r²SCAN gives Hf2ZnN (space group No. 63) a mass per unit volume of 12.11 g/cm³, an energy above the lowest-energy combination of other phases of 41 meV per atom, an E_coh of 5.84 eV atom⁻¹ and a DOS at the Fermi level of 0.39 per eV per atom.
HSE06+D3 gives KAsO3 (space group No. 19) a calculated bandgap of 5.54 eV.
HSE gives ilmenite-type MgMnO3 a MFP below which phonons contribute 50% of κ_lat at 300 K (HSE06, BTE) of 56.3 nm and a relative weight of the four-phonon channel in the scattering of phonons that carry heat, from HSE06-based Boltzmann transport at 300 K of 4.0 %.
r²SCAN predicts that the Sm2Ir2Cu (001) surface (space group No. 71) has a work function of 2.28 eV.
r²SCAN+U gives the Ag2CdO4 (001) surface (space group No. 141) a surface energy σ of 0.50 J m-2.
r²SCAN+rVV10 gives SrHfN2 (space group No. 129) a highest AO figure of merit for longitudinal acoustic waves of 5.00 10⁻¹⁵ s³/kg, a Brillouin figure (n⁷p²/ρv)_max of 66.3 10⁻⁹ m² s/kg, a pressure coefficient of the mean refractive index of 2.49 10⁻³ per GPa and a maximum stress-optic constant C of 36.6 per TPa.
r²SCAN+rVV10 gives the SnSiO3 (11-1) surface (space group No. 13) a surface energy σ of 0.79 J m-2.
r²SCAN predicts that BaGdPd4Si4 (space group No. 123) has an elastic shear modulus of 42 GPa and a tensile modulus of 107 GPa.
r²SCAN predicts that K2SnSe3 (space group No. 2) has an elastic shear modulus of 7 GPa and a tensile modulus of 19 GPa.
r²SCAN predicts that NiGe (space group No. 198) has a mass per unit volume of 8.55 g/cm³, an E_coh of 4.35 eV atom⁻¹ and a DOS at the Fermi level of 0.244 per eV per atom.
strained cells' stresses (r²SCAN+rVV10) predicts that CsTeSe3 (space group No. 14) has a P-wave modulus M as provided to AMSET of 30 GPa.
r²SCAN+rVV10 predicts that the PbLa2Se4 (110) surface (space group No. 122) has a surface energy σ of 0.73 J m-2.
r²SCAN predicts that ZrNbC2 (space group No. 166) has a ρ(300 K) for 8 nm × 8 nm wire (r2SCAN, SOC-corrected where applicable) of 35.0 μΩ-cm, a τ_Drude (300 K, r2SCAN, SOC-corrected where applicable) of 6.7 fs, a phonon contribution to the resistivity at 77 K from Ziman's formula with the r2SCAN functional and any spin-orbit coupling (SOC) correction of 2.07 μΩ-cm, a plasma energy ħω_p calculated with r2SCAN, including any SOC shift of 5.69 eV, a r2SCAN phonon-limited temperature coefficient of resistivity α at 300 K with any correction for spin-orbit coupling of 0.450 % per K and a maximum-to-minimum directional resistivity ratio from r2SCAN with any spin-orbit coupling correction of 1.19.
r²SCAN+rVV10 predicts that MgSb2 (space group No. 71) has a magnetization M of 0.00 Bohr magnetons per atom.
AFQMC on the volume (against r²SCAN) gives HgAl2S4 (space group I-4) an AFQMC volume correction of -2.4 %.
r²SCAN gives Bi10Se3 (space group R-3m) an average C_abs/V of a small sphere in water (λ = 400–700 nm) of 8.0 μm² per μm³.